| Compound | Symmetry | System | Theory | Remark | Electron effective mass [electron masses] | lab value |
|---|---|---|---|---|---|---|
| zinc silicon nitride | R3m, No. 160 | - | DFT-PBE | - | 0.23 | - |
| Ca3SnI8 | P3m1 | +0.5% biaxial strain in the (0001) plane | rev-vdW-DF2 | - | 0.41 | - |
| Li<sub>8</sub>HfO<sub>6</sub> | R-3, No. 148 | (0001) plane strained biaxially by +2.4% | DFT-PBEsol | doubtful | 0.65 | - |
| Ba3Ti2O7 | Fmm2 | -1% biaxial strain in the (001) plane | r²SCAN+rVV10 | - | 0.87 | - |
| tungsten dioxydichloride | Pmc2<sub>1</sub>, No. 26 | uniaxial [100] strain of -3% | DFT (LDA) | doubtful | 0.66 | - |
| Na<sub>2</sub>Zn<sub>2</sub>O<sub>3</sub> | P4<sub>3</sub>2<sub>1</sub>2, No. 96 | - | GLLB-SC | - | 0.36 | - |
| ordered Ga<sub>0.5</sub>Al<sub>0.5</sub>Sb | Cm, No. 8 | +3.6% [100] uniaxial strain, lateral dimensions fixed | DFT-PBEsol | - | 0.03 | - |
| Ga<sub>2</sub>AsCl | Pmn2<sub>1</sub>, No. 31 | (001) plane strained biaxially by +2% | DFT-PBEsol | doubtful | 0.22 | - |
| KAgF2 | P-3m1 | - | DFT (LDA) | - | 0.53 | - |
| YInAl<sub>2</sub>O<sub>6</sub> | P-3m1, No. 164 | at the lattice parameters of ScInAl<sub>2</sub>O<sub>6</sub> | DFT-r2SCAN | - | 0.46 | - |
| SnZnO<sub>2</sub> | P4/nmm, No. 129 | - | DFT (LDA) | - | 0.31 | - |
| ordered Ge<sub>0.25</sub>Si<sub>0.75</sub>O<sub>2</sub> | C2, No. 5 | (001) plane strained biaxially by -2% | RPBE | - | 0.78 | - |
| Ba3ZrTi2O9 | Pmm2 | +1.2% biaxial strain in the (001) plane | DFT-r2SCAN | - | 0.84 | - |
| CdMnZnS<sub>3</sub> | Imm2, No. 44 | (001) plane strained biaxially by -1.5% | DFT-PBEsol | - | 0.35 | - |
| Al<sub>6</sub>AsSb<sub>5</sub> | Cm, No. 8 | - | SCAN | doubtful | 0.15 | - |
| α-Si3N4 | P31c | - | mBJ | - | 0.58 | Si3N4 (amorphous): electron mass 0.5 m_e (film, approximate value) |